Simulation summary

Formula; Symmetry; System; Method; Remark; Result
cubic CoSe2 (001); Pa-3; d_slab = 11.7 Å; PBE; doubtful; net moment 0.01 μB per atom
Ni; Fm-3m; (311) surface, 8.3 Å film; LDA; -; "mean distance to the nearest neighbour 2.357 Å; distance between the film's outermost nuclei 6.971 Å; shortest distance between two atoms 2.343 Å"
monoclinic HfVS4; P2/m; -; PBE+D3(BJ); -; mean spacing of the layers 5.586 Å
rhombohedral Ga2Al5As5Sb2; R3m; neutral Sb-on-As antisite defect (site 5 of 5), 42-atom supercell; HSE06@PBE; -; "calculated widest gap near the Fermi level 0.887 eV; calculated gap between filled and empty levels 0.887 eV"
In2PAs; Cm; -; GW (G₀W₀@PBE); -; calculated band gap 0.66 eV
rhombohedral MnO; R-3m; neutral interstitial Li atom, 28-atom supercell; PBEsol; -; "net spin moment of the cell 0.969 μB; largest spin moment on one atom 3.770 μB"
HfS3; P21/m; sheet, 2 layers; LAK; -; electron affinity 4.69 eV
trigonal In2AlN3; P3m1; neutral In vacancy defect (site 3 of 4), 36-atom supercell; r2SCAN; doubtful; largest spin moment on one atom 0.632 μB